Simulation summary

* monoclinic Ag2CrGaO4 (space group C2/m, #12): vdW-DF2 (remark: doubtful: it includes the strain energy of another functional's geometry) ΔHf -1.47 eV atom⁻¹